{"compound": "InGaZnO4 (amorphous, low density, 5.24 g/cm³)", "system": "O atom (neighbours Zn at 1.93 Å (which has 3 O), In at 2.11 Å (5 O), In at 2.14 Å (5 O); 3.42 Å from the defect) at an O vacancy (charge +2; the missing O was bonded to 2 Ga and 1 Zn; nearest metals Ga at 2.2 Å, Zn at 2.3 Å, Ga at 2.6 Å, Zn at 3.0 Å and Ga at 3.3 Å)", "method": "r²SCAN ΔSCF", "remark": "not checked against measurements; a learned potential made the glass; the structure isn't a minimum in HSE06; includes a lasting rearrangement of the glass; without the cell's charged background, about 0.2 eV higher per unit of positive charge", "O 1s core-level binding energy shift relative to the O average in the defect-free film [eV]": -1.04}
{"compound": "SiO2 film on the Si(001) substrate in model 2", "system": "O atom (bonded to 2 Si at 1.64 Å with an angle of 158°; 3.9 Å from the defect's centre; 2.5 Å into the amorphous SiO2 from the interface) at a regular Si-Si bond with added H and OH (charge 0; 0.6 Å into the Si from the interface) in a stack", "method": "PBEsol ΔSCF on HSE06 geometries", "remark": "atoms' shifts narrowly missed their lab check; one small model of the interface", "ΔBE (O 1s, same atom, with defect minus without) [eV]": 0.30, "O 1s chemical shift due to initial-state effects, relative to the same atom in the defect-free system [eV]": 0.50, "final-state relaxation contribution to the O 1s BE shift vs. the same atom with no defect [eV]": -0.20}
{"compound": "(001)-oriented monoclinic HfO2 between two (111)-oriented TiN electrodes", "system": "O atom (bonded to 3 Hf at 2.00 to 2.14 Å; 3.1 Å into the monoclinic HfO2(001) from the electrode's outer plane) in a stack", "method": "PBEsol ΔSCF on r²SCAN geometries", "remark": "atoms' shifts narrowly missed their lab check; one small model of the interface; the shift's zero is unsure by a few tenths of an eV", "O 1s XPS chemical shift referenced to the average binding energy of sites 3 to 5.5 Å from the metal in monoclinic HfO2(001) [eV]": -0.47, "O 1s initial-state shift with respect to the average binding energy in monoclinic HfO2(001) at 3–5.5 Å from the metal [eV]": -0.39, "O 1s final-state shift in BE vs. the average 3–5.5 Å from the metal in m-HfO2(001) [eV]": -0.08}
{"compound": "α-quartz SiO2", "system": "Ge–vacancy complex (GeSi–VSi), charge 0, atom: O with 2 O at 1.45 to 1.46 Å, part of the defect", "method": "HSE06 ΔSCF on r²SCAN geometries", "remark": "such values missed their lab check", "O 1s BE shift vs. pristine crystal [eV]": 3.18}